Simulation summary

Calculations on KZn2BO3Cl2 (R32) with MS-B86bl yield a formation energy of -1.8 eV per atom.
With DFT-PBEsol, we obtain for Ag4Cd2S7SeSi2 (Pm) a formation energy of -0.5 eV per atom.
With RPA@r²SCAN, we obtain for BaO2Sr (P4/mmm) a formation energy of -2.9 eV per atom.
With r²SCAN+D3(BJ), we obtain for Cu2La2NSb2 (I4/mmm) a formation energy of -0.6 eV per atom.
With PET-OMAD-S (machine-learned potential), we obtain for Ba5P2Sb2 (Cc) a formation energy of -1.0 eV per atom.
With DFT-PBEsol, we obtain for Zr2WTiSi4 (Pm) a formation energy of -0.7 eV per atom.
Calculations on Mo3Ta (Fm-3m) with DFT-PBEsol yield a formation energy of -0.1 eV per atom.
With DFT (LDA), we obtain for Cd6Te7Zn (R3m) a formation energy of -0.4 eV per atom.
With vdW-DF2, we obtain for AuCs2F (R-3m) a formation energy of -1.9 eV per atom.
With DFT-HSE06, we obtain for TeSe3O (P1) a formation energy of -0.2 eV per atom.
When Hf2Si (I4/mcm) is measured, the formation enthalpy is -190 kJ/mol (298 K). Calculations on dihafnium silicide (Hf2Si) (I4/mcm) with DFT (LDA) yield a formation energy of -0.8 eV per atom.
With SevenNet-l3i5 (machine-learned potential), we obtain for Na6OTe2 (Fm-3m) a formation energy of -1.0 eV per atom.